Calculated properties

| compound | case | functional | remark | Ta 4f ΔBE (initial state, ref. mean line inside the electrode) [eV] |
|---|---|---|---|---|
| TaN(001)/a-Al2O3/TaN(001) stack with 4.8 extra O atoms per nm² | model's only Ta atom bonded to five N, one O and one Ta in the electrode in a stack | PBEsol on r²SCAN geometries | atoms' shifts narrowly missed their lab check; one small model of the interface; the stack has a lower, rebuilt form | -0.18 |